As measured, ZnTe (F-43m) has a hole mass of 0.68 m_e, a shear modulus of 23.5 GPa, a Young's modulus of 61.1 GPa, a C11 of 71.3 GPa (300 K) and a C12 of 40.7 GPa (cubic). When zinc-blende ZnTe is calculated with PBEsol, the directionally averaged hole effective mass (harmonic mean) is 0.185 m₀, the Hill-averaged shear modulus GH is 24.46 GPa, the Young's modulus (Voigt–Reuss–Hill average) is 63.26 GPa, the stiffness matrix element C11 is 72.14 GPa and the stiffness matrix element C12 is 40.41 GPa.

When NiCl3 (nickel(III) chloride) in R-3c is calculated with PBEsol+DMFT, the long-time d-shell moment in the paramagnet (maximum over sites) is 0.691 μ_B, the instantaneous d-shell moment (maximum over sites) is 1.393 μ_B and the quasiparticle mass enhancement is 2.341.

Experiment gives Sb (amorphous) a band gap of 0.1 eV. We ran HSE06 on bcc elemental antimony and found that its calculated band gap Eg is 0.00 eV.

When NiSr2O2Br2 in I4/mmm (AFM, alternating (110) planes) is calculated with HSE06+D3(BJ) (remark: doubtful: the run may have ended in a false, metastable or unconverged electronic or spin state), the total magnetic moment per atom is 0.00 μB per atom.